Simulation summary

HSE06 hybrid DFT predicts that YV3O9 (P21/m) has a volume of 12.4 Å³/atom.
r2SCAN+rVV10 gives Zn2CdCaSe4 (I-42m, #121) a volume of 26.6 Å³/atom.